Calculations on an ordered monolayer of the carboxylic acid C12H22O2 (R-COOH → RCOO* + ½ H2, R = undec-10-enyl) on bare W(110) with optB88-vdW on rev-vdW-DF2 geometries (remark: this kind of calculation missed its lab check; at one density or more, a carboxylate has bent over, and binds through its carbon too) yield an optimal packing density among 3.54, 4.04 and 4.72 (lowest energy per molecule) of 3.54 molecules/nm². With GGA-PBEsol, we obtain for substitutional C (C_Al) in the off-centre configuration in NiAl3 [Pnma, no. 62] (8d Al sublattice) (remark: not checked against measurements) an E_f − E_f,min for C sites, Al-rich limit bounded by zero native defect formation energy of 1.88 eV, an E_f − E_f,min for C sites, Ni-rich limit bounded by zero native defect formation energy of 0.86 eV and a relative formation energy of C (most stable site = 0) at chemical potentials midway between the two limits of 1.17 eV. With HSE06 ΔSCF on r2SCAN+rVV10 geometries, we obtain for a surface Hf atom (bonded to 4 F and 4 O; 2.3 Å below the adsorbate-free surface's top heavy atom; one of 4 alike) beside intact adsorbed NMe3 on fluorinated m-HfO2(-111) at a coverage of 18.3 F atoms nm⁻² (coverage 0.76 × 10¹⁴ cm⁻²) (remark: its lab check passed, but had no case like this; the surface is metastable, as it has a lower form; its calibration, in a metal, may not carry over; a bond of the surface opens; less sure for a transition metal in a compound) a Hf 4f7/2 binding energy (referenced to the vacuum level of the adsorbate-free surface, calibrated to one measured line) of 24.91 eV. With r2SCAN on HSE06 geometries, we obtain for the Ti_Al-Li_Al associate in wurtzite AlN [P6_3mc, no. 186] (charge -2, spin 1/2, about Cs symmetry, nucleus: Al with 4 N at 1.86 to 1.92 Å, 3.26 Å from the atom with the most spin, mean of 2 alike) (remark: the isotropic part lacks core polarization) an isotropic hyperfine parameter a for ²⁷Al of 12.4 MHz and a b(²⁷Al) = (A∥ − A_iso)/2 of 0.98 MHz. With optB88-vdW//rev-vdW-DF2, we obtain for the reaction CH3N* → CH2N* + H* on Sc/Si-terminated ScSi(010) (axes c < a < b) (remark: the same calculation in rev-vdW-DF2 missed its lab check) a forward activation barrier from the adsorbed reactant of 0.71 eV. Calculations on Cl at a vacancy trap on the Ti sublattice of AlTiN2 [I4_1/amd, no. 141] (Cl next to 6 N and 3 Ti and 1 Al, one Al atom moved from its own site to a site of Ti, including the vacancy's formation, Cl taken from HCl with release of H2, removed Ti referred to the pure element) with PBEsol on rescaled r2SCAN geometries (remark: not checked against measurements) yield a solution energy without ZPE correction of 9.14 eV and a heat of solution with the ZPE correction calculated in r2SCAN of 9.16 eV. With harmonic transition-state theory on rev-vdW-DF2, we obtain for the surface reaction RhCl3* → RhCl2* + Cl* on RhAl (110), Al/Rh-terminated, carrying 5.9 Cl per nm² beforehand (cell cross-section 1.01 nm^2) (remark: this method missed its lab check on clean surfaces' barriers; the saddle has no imaginary mode on a rigid slab; any barrier to entering the layer is left out; may be too fast, as any rise to the separated fragments isn't counted) a log10 of the reactive sticking coefficient at 300 °C, neglecting site blocking by the layer of 0.0. With r2SCAN on r2SCAN+rVV10 geometries, we obtain for a C atom (in C4H10AlO; bonded to H, O and 2 C) of the adsorbed product of the step O-H* + AlMe2(OiPr) → O-AlMe(OiPr)* + CH4 on chlorinated α-Al2O3(0001), with 5.1 terminal Cl and 5.1 bridging OH per nm² (coverage 0.73 × 10¹⁴ cm⁻²) (remark: the product may have lower forms) an initial-state Bader charge of C (no core hole) of 0.42 e, a Bader charge of C with the core hole (hole charge included) of -0.60 e and a number of electrons gained by the adsorbate on core-hole formation from Bader analysis, which overestimates the charge transfer of 0.14. Calculations on the Sr_La-Hf_La associate in hexagonal La2O3 [P-3m1, no. 164] (most stable geometry for each charge state) with DD-r2SCAN (remark: depends on the cell's size; not checked against measurements) yield a pressure dependence of the (-1/-2) level above EV, d(ET − EV)/dP of 22 meV/GPa and a d(EC − ET)/dp, -1/-2 level of -19 meV/GPa. With r2SCAN+rVV10, we obtain for the band of the Mo-Si stretch of Si bonded to two Ge, Mo and Si (mixed with the motion of the slab's own bonds; one mode per cell) at the reacting site after the step Si-H* + MoO2Cl2 → Si-MoO2Cl* + HCl on Si0.5Ge0.5(100)-(2×1) at 1 ML H coverage (one H on each dimer atom) (supercell cross-section 1.2 nm²) (remark: one random arrangement of the alloy; the product may have lower forms; less sure, as it couples to atoms that were held) a weight of the assigned motion in the band of 57 %. Calculations on an O vacancy with added 2 F near the interface of monoclinic HfO2(001) on amorphous SiO2 (0.7 Å into the monoclinic HfO2 from interface 1) with TASK (remark: one site in one model; a metastable level in HSE06; includes a wider rearrangement of the stack; involves a charge at which the stack's own anions bond to each other; the same calculation in HSE06 missed its lab check) yield a thermodynamic transition level ε(+2/+1) referenced to the valence band maximum of monoclinic HfO2 of 0.58 eV. Calculations on the reaction N2O* → NO* + N* on Mo(110) precovered with 2.9 (CH3)3CN per nm² (1.75 nm² cell) with optB88-vdW//rev-vdW-DF2 (remark: the same calculation in rev-vdW-DF2 missed its lab check on clean surfaces' barriers) yield an activation barrier for the back reaction starting from separately adsorbed products of 2.66 eV and a transition-state energy relative to the gas-phase reactant of -2.41 eV.